DFT results

a-SiO<sub>2</sub> slab with 4.1 surface OH per nm², reaction Mo(cht)(CO)3 → Mo(cht)(CO)2* + CO (Mo(cht)(CO)3 = tricarbonyl(cycloheptatriene)molybdenum) at a full inhibitor layer of butylphosphonic acid (bound by BuPO3H2 + OH* → PC4H10O3* + H2O; 3.4 per nm²), 1.45 nm² supercell, gas pressure 10 Pa by transition-state theory on HSE06-D3(BJ)//r2SCAN+rVV10 (remark: not checked against measurements; from a constrained structure, not a true saddle; one patch of a glass that a learned potential made; the final products' energy is unknown; the slab has a lower form; with estimated vibrations) -> log10 of the net rate per site in s⁻¹, ignoring competing reactions (150 °C) -41.5, log10 of the net rate per site in s⁻¹, ignoring competing reactions (250 °C) -33.8, log10 of the net rate per site in s⁻¹, ignoring competing reactions (350 °C) -28.6
NH<sub>2</sub>/NH-terminated amorphous Si<sub>3</sub>N<sub>4</sub> (4.3 NH<sub>2</sub>/nm², 4.3 NH/nm²), reaction hexyne → C6H10* (in which the surface's Si-N bond parts; hexyne = 3-hexyne), 1.16 nm² supercell, gas pressure 10 Pa by transition-state theory on HSE06-D3(BJ)//r2SCAN+rVV10 (remark: r2SCAN+rVV10 missed its lab check on sticking probabilities; its edge-sharing tetrahedra may be unusually reactive; one patch of a glass that a learned potential made; the adsorbed and transition states count from slightly different forms of the surface; the reference surface relaxed to a lower form; the slab has a lower form; the surface rearranged as it relaxed; with estimated vibrations) -> log10 of the net rate per site in s⁻¹, ignoring competing reactions (150 °C) -16.9, log10 of the net rate per site in s⁻¹, ignoring competing reactions (250 °C) -13.9, log10 of the net rate per site in s⁻¹, ignoring competing reactions (350 °C) -11.9, log10 of the net rate per site in s⁻¹, ignoring competing reactions (450 °C) -10.4
bare Ru(0001), reaction Ru(cymene)(chd) → Ru(cymene)* + chd* (Ru(cymene)(chd) = (1,3-cyclohexadiene)(p-cymene)ruthenium) at a full inhibitor layer of aniline (bound by aniline → C6H6N* + ½ H2; 1.9 per nm²), 1.57 nm² cell, gas at 10 Pa by transition-state theory on r2SCAN+rVV10 (remark: not checked against measurements; a spectator ligand has slipped on or left its metal; from a constrained structure, not a true saddle; the product can fall back, so it assumes a further step that takes 1 s; with estimated vibrations) -> log10 of the net rate per site in s⁻¹, ignoring competing reactions (150 °C) -15.9, log10 of the net rate per site in s⁻¹, ignoring competing reactions (250 °C) -15.7, log10 of the net rate per site in s⁻¹, ignoring competing reactions (350 °C) -15.6
amorphous Al2O3 with 7.2 OH per nm², reaction O-[C4H12NSi]* + WCl5 → O-WCl4* + [C4H12NSi]Cl at a full inhibitor layer of bis(dimethylamino)dimethylsilane (bound by SiMe2(NMe2)2 + H* → SiC4H12N* + C2H7N; 1.8 per nm²), 1.11 nm² cell, gas at 10 Pa by transition-state theory on r2SCAN+rVV10 (remark: not checked against measurements; from a constrained structure, not a true saddle; one patch of a glass that a learned potential made; the slab has a lower form; the true top may be higher; with estimated vibrations) -> log10 of the net rate per site in s⁻¹, ignoring competing reactions (250 °C) 2.8, log10 of the net rate per site in s⁻¹, ignoring competing reactions (400 °C) 2.0, log10 of the net rate per site in s⁻¹, ignoring competing reactions (550 °C) 1.4
bare W(110), reaction Hf(NMe2)4 → C8H23HfN4* + H* (by C-H scission; Hf(NMe2)4 = tetrakis(dimethylamido)hafnium) at a full inhibitor layer of 1,2-ethanedithiol (bound by ethanedithiol → C2H4* + 2 S* + H2; 2.0 per nm²), less one molecule per cell,, 1.48 nm² cell, gas at 10 Pa by transition-state theory on r2SCAN+rVV10 (remark: not checked against measurements; assumes that the H is carried off; with estimated vibrations) -> log10 of the net rate per site in s⁻¹, ignoring competing reactions (150 °C) 4.1, log10 of the net rate per site in s⁻¹, ignoring competing reactions (250 °C) 4.1, log10 of the net rate per site in s⁻¹, ignoring competing reactions (350 °C) 3.7